First-principles data

* amorphous oxide with a metal composition of In:Ga:Zn = 1:2:1, O atom (neighbours Ga at 1.83 Å (which has 4 O), Zn at 1.96 Å (5 O), In at 2.14 Å (5 O)), non-defective cell, melt-quench realization 3, spectrum broadened by 1 eV, photon energies calibrated using the experimental ZnO peak: r2SCAN with a full core hole (remark: not checked against measurements; a learned potential made the glass) X-ray absorption cross-section σ at O K-edge peak 1 of 4 1.03 Mb, σ_abs at O K-edge peak 2 of 4 0.94 Mb, O K-edge XANES peak cross-section (peak 3 of 4) 0.75 Mb, O K-edge NEXAFS peak height (absolute cross section, 4th of 4 peaks) 0.44 Mb
* a free-standing (101) film of 8 cation layers cut from tetragonal (P42/nmc) Hf0.5Zr0.5O2, indexed on a 3.6 × 3.6 × 5.2 Å cell, Hf and Zr in alternate planes, bare: r2SCAN+rVV10 (remark: not checked against measurements; the k-mesh can miss a band edge) mean electron affinity χ of the two faces, referenced to the bulk conduction band minimum 2.79 eV
* reaction MoH(NH3)Cp2* → MoHCp2* + NH3* on Mo/N-terminated β-Mo2N(001): r2SCAN+rVV10//rev-vdW-DF2 (remark: this method puts whole depositions too far uphill; the program warned about an electronic state) ΔrE for separately adsorbed species -0.51 eV
* bare W(110), tetrakis(dimethylamido)hafnium adsorbed on a full inhibitor layer of HCOOH (bound by HCOOH → CHO2* + ½ H2; 7.4 per nm²), less one molecule per cell,, 1.48 nm² cell: optB88-vdW//r2SCAN+rVV10 (remark: not checked against measurements; a better pose may have been missed) non-dissociative adsorption energy (negative if bound) -1.05 eV
* amorphous form of InGaZnO4, O atom (bonded to 1 Ga and 2 Zn; 3.93 Å from the defect) at interstitial H (charge -1; as H on metal; nearest metals Zn at 1.7 Å, Zn at 1.7 Å, Ga at 2.8 Å, Zn at 3.4 Å and Ga at 3.5 Å): r2SCAN meta-GGA (remark: such values missed their lab check; a learned potential made the glass; usually not the lowest form at this charge; includes a lasting rearrangement of the glass) electric quadrupole coupling constant C_Q of the O-17 nucleus 4.47 MHz, ηQ 0.44
* single V atom on freestanding pristine monolayer PtSe2 in the 1T phase: rev-vdW-DF2 on r2SCAN+rVV10 geometries (remark: the same calculation in r2SCAN+rVV10 missed its lab check) binding energy at the most stable site, relative to the free atom (positive = bound) 4.52 eV, energy at the top of the pass-through barrier, relative to the atom far from the sheet -2.80 eV
* the reaction Al(hfac)(CH3)2* → Al(hfac)(CH3)* + CH3* on Ru(0001), hfac: hexafluoroacetylacetonate: RPBE//rev-vdW-DF2 (remark: the reactant is unbound in this method, so this means little) forward activation barrier from the adsorbed reactant 0.10 eV
* Zr (space group P6_3/mmc), N bound to a monovacancy, equilibrium vacancies, 1 bar NH3 + 1 bar H2, compound formation excluded: r2SCAN meta-GGA (remark: not checked against measurements; a site further from the vacancy may bind it more; beyond the dilute limit, so only a formal value) common logarithm of the equilibrium N-to-host atom ratio in solid solution at 100 °C 11.2, common logarithm of the equilibrium N-to-host atom ratio in solid solution at 400 °C 7.2, common logarithm of the equilibrium N-to-host atom ratio in solid solution at 800 °C 5.5
* clean Si0.25Ge0.75(001)-2×1, band of the umbrella of SiH3 bonded to Si (one mode per cell) at the reacting site after the step Si2H6(g) → Si2H5* + H* (at the two atoms of one dimer (bare Si and bare Si)), 2.5 nm² cell: DFT (PBEsol) (remark: not checked against measurements; the product may have lower forms) out-of-plane IR intensity per cell 13 km/mol
* gaseous PtBr4⁺, quartet, cation of: platinum tetrabromide: ωB97X-D3(BJ) (remark: a ground state's spin is unsure) shortest Pt–Br bond length (central atom to ligand) 2.333 Å, maximum Pt–Br distance (central atom to ligand) 2.392 Å, smallest Br–Pt–Br bond angle 71 degrees, maximum Br–Pt–Br valence angle 169 degrees
* tetragonal P42/nmc HfO2 with Lu and Nb substituting 6.25% and 6.25% of the cations, respectively, zero pressure, one Hf28Lu2Nb2O64 SQS: r2SCAN+rVV10 Bader charge of Lu (average) 2.24 e, Bader charge of Hf (average) 2.74 e, Bader charge of Nb (average) 2.85 e, Bader charge of O (average) -1.36 e
* gas-phase DEA pathway from HfF4(AsH3) to F plus a HfF3(AsH3)⁻ ion consisting of weakly bound subunits: ωB97M-V//ωB97X-D3(BJ) (remark: not checked against measurements) thermochemical threshold Eth(0 K) 5.86 eV